{"formula": "bare Pt(111)", "case": "ordered monolayer of the carboxylic acid C19H38O2 (R-COOH → RCOO* + ½ H2, R = octadecyl), 5 molecules per nm², 1 per cell", "xc": "rev-vdW-DF2", "no. of gauche bonds in tails [per cell]": 0, "average number of bonds to the surface [per molecule]": 2, "mean O_ads–Pt_surf bond length [Å]": 2.12}
{"formula": "Ge(111) surface whose outermost atoms are each bonded to one terminal H", "case": "ordered monolayer of the alkyne C20H38 (Ge-H* + R-C≡CH → Ge-CH=CHR*, R = octadecyl), 3.61 molecules per nm², 1 per cell", "xc": "rev-vdW-DF2", "no. of gauche bonds in tails [per cell]": 0, "average number of bonds to the surface [per molecule]": 1, "adsorbate–surface C–Ge bond length [Å]": 1.96}
{"formula": "bare Ti(0001)", "case": "ordered monolayer of the thiol C12H26S (R-SH → RS* + ½ H2, R = dodecyl), 5.39 molecules per nm², 2 per cell", "xc": "rev-vdW-DF2", "remark": "r2SCAN+rVV10's magnetism here may be an artefact; without spin, though the layer may be magnetic", "no. of gauche bonds in tails [per cell]": 0, "average number of bonds to the surface [per molecule]": 4, "mean S_ads–Ti_surf bond length [Å]": 2.54}
{"formula": "bare Cu(110) surface", "case": "ordered monolayer of the carboxylic acid C9H18O2 (R-COOH → RCOO* + ½ H2, R = octyl), 3.72 molecules per nm², 1 per cell", "xc": "rev-vdW-DF2", "no. of gauche bonds in tails [per cell]": 0, "average number of bonds to the surface [per molecule]": 2, "mean O_ads–Cu_surf bond length [Å]": 1.94}
{"formula": "bare Pd(111) surface", "case": "ordered monolayer of the amine C4H11N (R-NH2 → RNH2*, R = butyl), 3.81 molecules per nm², 1 per cell", "xc": "rev-vdW-DF2", "remark": "r2SCAN+rVV10's magnetism here may be an artefact", "no. of gauche bonds in tails [per cell]": 0, "average number of bonds to the surface [per molecule]": 1, "adsorbate–surface N–Pd bond length [Å]": 2.17}
{"formula": "bare Au(111)", "case": "ordered monolayer of the thiol C11H22S (R-SH → RS* + ½ H2, R = undec-10-enyl), 3.92 molecules per nm², 2 per cell", "xc": "rev-vdW-DF2", "remark": "without the metal adatoms that real thiolates bind; without the herringbone reconstruction", "no. of gauche bonds in tails [per cell]": 0, "average number of bonds to the surface [per molecule]": 2, "mean S_ads–Au_surf bond length [Å]": 2.47}
{"formula": "unfunctionalized AlN(10-10)", "case": "ordered monolayer of the amine C4H11N (R-NH2 → RNH2*, R = butyl), 3.24 molecules per nm², 1 per cell", "xc": "rev-vdW-DF2", "remark": "protons moved, so the layer isn't quite the equation's product", "no. of gauche bonds in tails [per cell]": 0, "average number of bonds to the surface [per molecule]": 1, "adsorbate–surface N–Al bond length [Å]": 1.82}
{"formula": "bare RuO2(110)", "case": "ordered monolayer of the amine C18H39N (R-NH2 → RNH2*, R = octadecyl), 3.4 molecules per nm², 2 per cell", "xc": "rev-vdW-DF2", "remark": "r2SCAN+rVV10's magnetism here may be an artefact; without spin, though the layer may be magnetic", "no. of gauche bonds in tails [per cell]": 0, "average number of bonds to the surface [per molecule]": 1, "mean N_ads–Ru_surf bond length [Å]": 2.19}
{"formula": "bare Re(0001) surface", "case": "ordered monolayer of the amine C8H19N (R-NH2 → RNH2*, R = octyl), 4.36 molecules per nm², 2 per cell", "xc": "rev-vdW-DF2", "no. of gauche bonds in tails [per cell]": 0, "average number of bonds to the surface [per molecule]": 1, "mean N_ads–Re_surf bond length [Å]": 2.33}
{"formula": "ZrO2(-111) (monoclinic), hydroxylated, 4.5 bridging OH·nm⁻²", "case": "ordered monolayer of the silanetriol C10H7F17O3Si (O-H* + R-Si(OH)3 → O-Si(OH)2R* + H2O, R = 1H,1H,2H,2H-perfluorodecyl), 2.25 molecules per nm², 1 per cell", "xc": "rev-vdW-DF2", "remark": "the silanes aren't cross-linked; protons moved, so the layer isn't quite the equation's product; includes a rearrangement of the surface", "no. of gauche bonds in tails [per cell]": 0, "average number of bonds to the surface [per molecule]": 2, "adsorbate–surface Si–O bond length [Å]": 1.64, "adsorbate–surface O–Zr bond length [Å]": 2.20}
{"formula": "bare Ni(111)", "case": "ordered monolayer of the phosphonic acid C11H25O3P (R-PO(OH)2 → RPO3H* + ½ H2, R = undecyl), 3.85 molecules per nm², 1 per cell", "xc": "rev-vdW-DF2", "no. of gauche bonds in tails [per cell]": 0, "average number of bonds to the surface [per molecule]": 2, "mean O_ads–Ni_surf bond length [Å]": 1.98}
{"formula": "unfunctionalized GaN(10-10)", "case": "ordered monolayer of the thiol C4H10S (R-SH → RS* + H*, R = butyl, H* on a surface anion), 2.43 molecules per nm², 2 per cell", "xc": "rev-vdW-DF2", "no. of gauche bonds in tails [per cell]": 0, "average number of bonds to the surface [per molecule]": 1.5, "mean S_ads–Ga_surf bond length [Å]": 2.41}